First-principles data

Formula; Space group; Method; Result
Cd1 Cu2 Se2 Si1 Te2; #5; DFT (r2SCAN); calculated band gap 0.70 eV
Ge2 Ir2 Sr1; #139; DFT (PBEsol); bulk modulus 113 GPa